First-principles data

| Compound | Space group | Theory | Result |
|---|---|---|---|
| SnMo₃Nb₃Si | R3 | r2SCAN+rVV10 | share of sunlight that a flat surface absorbs 38 %; plasmonic quality −ε1/ε2 at 1550 nm 0.00; reflectance at 1550 nm 67 %; contrast of the reflectance between polarisations at 1550 nm 2 points |
| Mg5Pd8Pt11 | P4/mmm | r²SCAN | share of sunlight that a flat surface absorbs 30 %; plasmonic quality −ε1/ε2 at 633 nm 0.62; reflectance at 633 nm 67 %; transmittance of daylight through a film 10 nm thick 23 %; contrast of the reflectance between polarisations at 633 nm 6 points; ratio of the second-greatest to the greatest of the three principal plasma energies 1 |